DFT results

Compound; Symmetry; Case; Functional; Remark; Result
AgCo2Cu4Ti; Pmm2, orthorhombic; -; EAM (force field); -; "polycrystalline shear modulus in the Voigt-Reuss-Hill approximation 34.68 GPa; isotropic Young's modulus in the Voigt–Reuss–Hill (VRH) scheme 94.98 GPa; ν_VRH 0.369; aggregate compressional wave velocity V_P 4.496 km s⁻¹; transverse sound velocity v_t of the polycrystalline aggregate 2.047 km s⁻¹; θ_D from the mean sound velocity 290.4 K"
FeIr3Ni2; Cmmm, orthorhombic; -; SevenNet-0 (machine-learned potential); without LO-TO splitting; highest Γ-point phonon frequency 233 cm^-1
Ni2RuW; I4/mmm, tetragonal; -; GGA-PBEsol; -; computed bandgap 0.00 eV
Na6O7Si2; P2/c, monoclinic; -; r²SCAN; -; "density 2.624 g/cm3; mean nearest-neighbour (NN) spacing 1.872 Å; a-axis lattice constant 8.328 Å; b lattice parameter 5.228 Å; c lattice constant 10.15 Å; lattice angle β of the conventional cell 118.8 deg"
La2Fe4RhB4; Fmmm; -; GGA-PBEsol; -; "density of electronic states g(E) within roughly 0.4 eV on either side of the Fermi level 0.730 states/eV per atom; degree of spin polarisation around E_F -40.04 %; highest spin magnetic moment among all atomic sites 1.190 μB"
Al2OTi6; Fm-3m, cubic; same cell size and shape as Ti6In2O; GGA-PBEsol; -; "polycrystalline shear modulus in the Voigt-Reuss-Hill approximation 56.38 GPa; isotropic Young's modulus in the Voigt–Reuss–Hill (VRH) scheme 144.5 GPa; elastic stiffness constant C11 146.8 GPa; elastic stiffness constant C12 92.04 GPa; elastic stiffness constant C44 91.02 GPa; ν_VRH 0.282"
Co2Fe5Ni; I4/mmm, tetragonal; under biaxial strain of +2% in the (001) plane; GGA-PBEsol; -; "density of electronic states g(E) within roughly 0.2 eV on either side of the Fermi level 0.886 states/eV per atom; degree of spin polarisation around E_F -64.21 %; highest spin magnetic moment among all atomic sites 2.661 μB; strain energy per atom 5.863 meV/atom; mean in-plane stress (negative in compression) 4.524 GPa"
CuGe4La2Ni; Amm2, orthorhombic; -; SevenNet-0 (machine-learned potential); -; mean atomic volume 20.0 Å^3/atom